Calculated properties

| Compound | System | Method | Remark | Zero-point energy [eV] |
|---|---|---|---|---|
| gaseous Co(MeCp)(chd)⁺ | doublet, cation of: (1,3-cyclohexadiene)(methylcyclopentadienyl)cobalt | ωB97X-D3(BJ) | - | 6.542 |
| gaseous AsH(NEt2)2⁻ | doublet, anion of: bis(diethylamino)arsine | ωB97X-D3(BJ) | the ion is at best metastable | 7.710 |
| gaseous LaCl2(OEt)⁺ | doublet, cation of: dichloro(ethoxo)lanthanum | ωB97X-D3(BJ) | - | 1.861 |
| gaseous V(NCO)4⁺ | singlet, cation of: tetrakis(isocyanato)vanadium | ωB97X-D3(BJ) | - | 1.496 |
| gaseous SePh2⁺ | doublet, cation of: diphenylselenium | ωB97X-D3(BJ) | - | 5.004 |